Simulation summary

aqueous [Hg(C2H3N3)(H2O)5]²⁺, octahedral, singlet, ligand bound by 1 ring N, protonated at ring N; ligand, in any protonation state: 1,2,4-triazole by B3LYP-D4/C-PCM with no outer waters → Hg–N(ring) distance 2.183 Å, r<sub>min</sub>(Hg–O<sub>water</sub>) 2.290 Å, longest Hg–O(H2O) bond 2.622 Å